First-principles data

F + In system (two neutral atoms in free space), lowest-energy state found, classical scattering from the repulsive branch, as a function of c.m. collision energy
functional: scalar-relativistic CCSD(T)
remark: not checked against measurements
momentum-transfer cross section (at 100 eV): 3.20 Å²
momentum-transfer cross section (at 300 eV): 1.88 Å²
momentum-transfer cross section (at 1000 eV): 0.934 Å²
momentum-transfer cross section (at 3000 eV): 0.433 Å²

WSi₂ (tungsten silicide) (I4/mmm, no. 139), C11b, [100](011) shear, all other σ_ij = 0
functional: RPBE
remark: the same calculation in r2SCAN missed its lab check; in r2SCAN an instability sets in before the peak
ideal shear strength (first peak of the true stress): 24.9 GPa

substitutional N at the Si site 0.7 Å below the Si/Ti-terminated TiSi(210) surface, axes b < c < a, N relaxes off the site
functional: BEEF-vdW on rescaled rev-vdW-DF2 geometries
remark: the same calculation in rev-vdW-DF2 missed its lab check on pure metals
substitution energy (N taken from gaseous NH3 minus 3/2 H2, Si returned to solid Si): 1.36 eV
segregation energy (from the like site 5.0 Å deep, negative if this site is favored): -0.25 eV

a single Ir adatom on bare α-Al2O3(0001)
functional: HSE06//r2SCAN+rVV10
remark: the same calculation in r2SCAN+rVV10 missed its lab check on barriers; assumes that the spin changes freely along the path
hopping diffusion barrier in the easiest direction: 0.367 eV

Mo + Tc system (two neutral atoms in free space), most stable electronic state found, E = 0 for the dissociated atoms
functional: scalar-relativistic CCSD(T)
remark: not checked against measurements
interaction energy (1.1 Å apart): 104.2 eV
interaction energy (1.2 Å apart): 60.20 eV
interaction energy (1.3 Å apart): 33.50 eV
interaction energy (1.4 Å apart): 17.29 eV
interaction energy (1.5 Å apart): 7.528 eV
interaction energy (2 Å apart): -2.792 eV

non-crystalline In–Ga–Zn oxide with [In]:[Ga]:[Zn] = 1:2:1, Ga atom (bonded to 4 O; 2.83 Å from the defect) at interstitial H (charge -1; as a hydroxyl; nearest metals Ga at 2.5 Å, Ga at 2.6 Å, Zn at 2.6 Å, In at 2.8 Å and Ga at 2.8 Å)
functional: LAK on r2SCAN geometries
remark: such values missed their lab check; a learned potential made the glass; it may ionize in a larger cell; metals trap two of the electrons, and in HSE06 such forms are almost never as stable as charge +1
quadrupole coupling C_Q of ⁷¹Ga: 22.3 MHz

non-crystalline In–Ga–Zn oxide with [In]:[Ga]:[Zn] = 4:2:3, O atom (bonded to 2 In and 2 Ga; 2.86 Å from the defect) at an O vacancy holding two H (charge 0; as two H on metals; the missing O was bonded to 3 In and 1 Zn; nearest metals Zn at 2.1 Å, In at 2.2 Å, In at 2.3 Å, In at 2.5 Å and Zn at 3.1 Å)
functional: HSE06 on r2SCAN geometries
remark: such values missed their lab check; a learned potential made the glass
quadrupole coupling C_Q of ¹⁷O: 1.85 MHz

the gas-phase reaction Ru(CH2CHCH2)2(cod) → RuH(CH2CHCH2)(cod) + CH2CCH2, cod: 1,5-cyclooctadiene
functional: transition-state theory on PBE0-D3(BJ)//ωB97M-V with Lindemann falloff
remark: the same calculation in ωB97M-V missed its lab check on main-group rates; the saddle lies below the separated products; a bond opens before this saddle, over an unknown barrier
log10 of an upper bound on the rate constant in s⁻¹ (300 °C, in 100 Pa of N2): -0.2